compound  symmetry  case  theory  result
beta-GaSe  -  -  rVV10  lowest optical phonon at the zone centre (negative if imaginary) 17.61 cm⁻¹
CdHg2S5SeZn3  #8  +3.6% biaxial strain in the (001) plane, other dimensions held  GGA-PBEsol  lowest optical phonon at the zone centre (negative if imaginary) 22.02 cm⁻¹
AgCu5  #187  -  EAM (force field)  lowest optical phonon at the zone centre (negative if imaginary) 32.87 cm⁻¹
AlIn2PSb2  #8  -  HSE06 hybrid DFT  lowest optical phonon at the zone centre (negative if imaginary) 53.47 cm⁻¹
CuInN2Ti4  #187  -  GGA-PBEsol  lowest optical phonon at the zone centre (negative if imaginary) 69.62 cm⁻¹; resistivity from phonons at 300 K (in the basal plane) 55.66 μΩ cm; resistivity from phonons at 300 K (along c) 103.4 μΩ cm; electron-phonon coupling constant λ 0.788; electrons' mean free path at 300 K 3.167 nm
CuAu-ordered AlCuSe2  -  -0.8% uniaxial strain along [110]  rVV10  lowest optical phonon at the zone centre (negative if imaginary) 11.36 cm⁻¹
TiSiO4  I-4  -  GGA-PBEsol  lowest optical phonon at the zone centre (negative if imaginary) 25.38 cm⁻¹; mean electronic relative permittivity 2.598; long-wavelength refractive index (mean over directions) 1.612; birefringence (extraordinary less ordinary index) 0.000
CsI2  #12  +6.75% shear strain between [010] and [100]  r2SCAN meta-GGA  lowest optical phonon at the zone centre (negative if imaginary) 13.41 cm⁻¹; mean electronic relative permittivity 4.059; long-wavelength refractive index (mean over directions) 2.015